Calculated properties

Formula, Symmetry, Case, Method, Result
Ge₄MnNb, -, "(100)-oriented film, ~8 Å thick ({001} of the parent tetragonal lattice), outermost Ge replaced by Si", PBE, D(E) averaged from about 0.2 eV below to about 0.2 eV above E_F 0.647 states/eV per atom; spin polarization around the Fermi energy 6.23 %; largest atomic spin magnetic moment 1.754 μ_B
palladium monoselenide (PdSe), "P6₃/mmc, #194", "(11-20) surface, film 3.8 angstroms in thickness", PBEsol, D(E) averaged from about 0.4 eV below to about 0.4 eV above E_F 1.032 states/eV per atom